compound, space group, theory, result, measured
B1 zirconium nitride, -, r²SCAN, density 7.25 g cm⁻³; formation energy ΔEcp relative to the most competing phases 15 meV/atom; DOS at the Fermi level 0.32 per eV per atom, "density = 7.3 g/cm³ (rocksalt, X-ray density)"
CsI₈In₄La, No. 82, r²SCAN+rVV10, density 5.16 g cm⁻³; formation energy ΔEcp relative to the most competing phases 47 meV/atom; cohesive energy (E_coh) 2.96 eV per atom, -
Be₂CuGaTe₄, No. 82, r²SCAN+rVV10, density 5.58 g cm⁻³; formation energy ΔEcp relative to the most competing phases 13 meV/atom; cohesive energy (E_coh) 3.48 eV per atom, -
Ba₄O₁₂SbSn₃, No. 229, PBEsol, density 7.07 g cm⁻³; formation energy ΔEcp relative to the most competing phases 7 meV/atom; DOS at the Fermi level 0.05 per eV per atom, -
LaThSc2Bi2Sb2, R-3m, r²SCAN, density 7.66 g cm⁻³; formation energy ΔEcp relative to the most competing phases 42 meV/atom; cohesive energy (E_coh) 4.50 eV per atom; DOS at the Fermi level 0.32 per eV per atom, -
H₄HfMg, No. 166, PBEsol, density 6.71 g cm⁻³; formation energy ΔEcp relative to the most competing phases -17 meV/atom; DOS at the Fermi level 0.12 per eV per atom, -
Mg2B, P-3m1, r²SCAN, density 2.08 g cm⁻³; formation energy ΔEcp relative to the most competing phases 22 meV/atom; cohesive energy (E_coh) 3.27 eV per atom; DOS at the Fermi level 0.26 per eV per atom, -
Ni2Be3B, R-3m, r²SCAN, density 5.54 g cm⁻³; cohesive energy (E_coh) 4.78 eV per atom; DOS at the Fermi level 0.304 per eV per atom, -
B₂BeO₄, No. 9, r²SCAN, density 3.17 g cm⁻³; formation energy ΔEcp relative to the most competing phases 28 meV/atom; cohesive energy (E_coh) 6.61 eV per atom, -
InK₅Se₄, No. 61, r²SCAN+rVV10, density 3.01 g cm⁻³; formation energy ΔEcp relative to the most competing phases 44 meV/atom; cohesive energy (E_coh) 3.04 eV per atom, -
Bi₃O₁₁V₃, No. 148, r²SCAN, density 7.82 g cm⁻³; formation energy ΔEcp relative to the most competing phases 61 meV/atom; cohesive energy (E_coh) 5.11 eV per atom, -
Mo₄O₁₄Zr, No. 2, rev-vdW-DF2, density 4.06 g cm⁻³; formation energy ΔEcp relative to the most competing phases 43 meV/atom, -